Calculated properties

hydrogenated amorphous silicon carbide (SiC:H) with 42% H (modelled as Si40C44H60), reaction Si-H + HCl → Si-Cl + H2 of one molecule with one Si-H bond, mean over 3 typical bonds by rev-vdW-DF2 on r²SCAN+rVV10 geometries (remark: barely checked against measurements; the glass is a bond-switching model; probably about 0.2 eV too low, to judge by coupled cluster on molecules) -> ETS (vs. free gas + empty glass) 1.62 eV, activation barrier ΔE‡ referenced to the molecule's most stable precursor state at the bond 1.43 eV
bare rutile SnO2(110), ordered monolayer of the thiol C18H38S (R-SH → RS* + H*, R = octadecyl, H* on a surface anion) by rev-vdW-DF2 (remark: this kind of calculation missed its lab check; sensitive to the slab's thickness; at one density or more, the slab's gap closes, so charge may pass between its sides) -> molecular areal density of lowest energy per molecule (candidates 2.33, 3.11 and 4.66) 2.33 molecules/nm²